Simulation summary

DFT (LDA) run on BiAlF6 (R-3) finished: volume = 12.7 Å³/atom
DFT-r2SCAN run on ordered In0.2Al0.8P (No. 82) finished: density = 2.932 g/cm³, mean distance to the nearest neighbour = 2.385 Å, lattice constant a = 8.774 Å, lattice constant c = 5.556 Å, mean distance from the P site to its 4 nearest neighbours = 2.406 Å
DFT-HSE06 run on CaCrMnP2 (No. 119), ε_biax = +3% in the (100) plane finished: volume = 18.5 Å³/atom
HSE06+D3 run on BaOBr (C2/m) (remark: doubtful: two programs disagree under rVV10) finished: calculated smallest direct gap = 4.407 eV
DFT-r2SCAN run on Be2CdZn2Se5 (No. 160) finished: calculated smallest direct gap = 1.959 eV
CHGNet 0.3.0 (machine-learned potential) run on CrB-type ScSi (No. 63), -1% [010] uniaxial strain finished: energy relative to the unstrained cell = 0.607 meV/atom, uniaxial stress, positive in tension = -0.919 GPa
DFT-HSE06 run on Ga4AlBN6 (R3), at 2 GPa finished: calculated band gap = 4.17 eV
PET-MAD-S 1.6+D3(BJ) (machine-learned potential) run on Mg2TaN3 (No. 12) finished: shear modulus (Hill average) = 153.3 GPa, Young's modulus (Hill average) = 363.8 GPa, energy relative to the C2/c structure = -47.81 meV/atom, Poisson's ratio (Hill average) = 0.186, longitudinal speed of sound in a polycrystal = 7.366 km/s, transverse speed of sound in a polycrystal = 4.574 km/s
PET-OMat-S (machine-learned potential) run on In6AlP5As2 (No. 160) finished: elastic constant C44 = 26.89 GPa, Poisson's ratio (Hill average) = 0.275, Vickers hardness (empirical estimate) = 4.630 GPa, longitudinal speed of sound in a polycrystal = 4.643 km/s, transverse speed of sound in a polycrystal = 2.588 km/s, elastic Debye temperature = 288.0 K
DFT-PBEsol run on ScHfGa6 (No. 123) finished: formation energy = -0.49 eV/atom
DFT-PBEsol run on SrCaAu2Sb2 (No. 8) finished: volume = 26.6 Å³/atom
HSE06+D3(BJ) run on Bi3AsSe3Te3 (No. 160), in the Bi3SbSe3Te3 lattice finished: calculated smallest direct gap = 0.869 eV
DFT (LDA) run on Cd2Mg2S3Se (Pmm2), at 3 GPa finished: calculated smallest direct gap = 1.712 eV
mBEEF run on VWRhNi (No. 47) finished: density of states within about 0.2 eV of the Fermi level = 0.572 states/eV per atom, mean Fermi velocity = 4.922 10⁵ m/s
DFT-PBEsol run on Y3InSc4Te4 (No. 107) (remark: doubtful: the cell and its end members may not have kept one structure) finished: energy of mixing from YScTe and InScTe in the P4/nmm structure = 49.23 meV/atom
PET-OMat-S (machine-learned potential) run on MgZnSiS4 (No. 74) finished: shear modulus (Hill average) = 37.60 GPa, Young's modulus (Hill average) = 97.36 GPa, highest zone-centre vibration of the computed cell = 445.3 cm⁻¹, energy of mixing from Mg2SiS4 and Zn2SiS4 in the Fd-3m structure = 2.016 meV/atom, Poisson's ratio (Hill average) = 0.295, longitudinal speed of sound in a polycrystal = 6.431 km/s